When a single Pt adatom on monolayer h-BN under 1.5% of biaxial tension is calculated with transition-state theory on r2SCAN+rVV10 (remark: this method missed its lab check on barriers), the rate per path of hopping in the easiest direction (25 °C) is 4.4 s⁻¹, the rate per path of hopping in the easiest direction (100 °C) is 940 s⁻¹, the rate per path of hopping in the easiest direction (250 °C) is 420000 s⁻¹ and the rate per path of hopping in the easiest direction (400 °C) is 1.3e+07 s⁻¹.

We ran DFT-PBEsol on 8-formula-unit perovskite BaTiO3 supercell with 4 K for Ba and 4 Nb for Ti (one SQS realization, cell and ions fully relaxed at 0 GPa, Cc, axes a_pc ≤ b_pc ≤ c_pc) (remark: not checked against measurements; includes local shifts around the defects) and found that its mean polar displacement of Ti along a is 0.020 Å, its mean polar displacement of Ti along b is 0.098 Å and its mean polar displacement of Ti along c is 0.098 Å.

We ran DFT-r2SCAN on an O atom (bonded to 4 Zn; 3.55 Å from the defect) at an O vacancy (charge 0; the missing O was bonded to 2 Ga and 1 Zn; nearest metals Ga at 1.6 Å, Ga at 1.8 Å, Zn at 2.5 Å, Zn at 3.0 Å and Zn at 3.4 Å) in amorphous Ga-Zn oxide (Ga:Zn = 1:5) (remark: not checked against measurements; a learned potential made the glass; with the core hole its sign may differ) and found that its initial-state O 1s binding-energy shift (relative to its element's mean in the defect-free film) is -0.25 eV and its initial-state O 1s binding-energy shift (relative to the same atom without the defect) is 0.24 eV.

When HCO adsorbed on the Rh(211) surface precovered with 5.6 × 10^14 Cl atoms/cm² (cell cross-section 1.07 nm^2) is calculated with rev-vdW-DF2 (remark: this method missed its lab check on clean surfaces), the formation energy (against CH4(g), H2O(g) and H2(g)) is 1.61 eV and the change in adsorption energy from the clean surface (positive if weaker) is 0.60 eV.